{"compound": "diamond (C)", "system": "Bi on a lattice site, neutral charge state with 1 unpaired electron", "method": "DFT-r2SCAN", "on-site force constant of Bi along the softest direction [eV/Å²]": 52.4, "middle eigenvalue of the on-site force-constant matrix of Bi [eV/Å²]": 54.6, "on-site force constant of Bi along the stiffest direction [eV/Å²]": 54.6}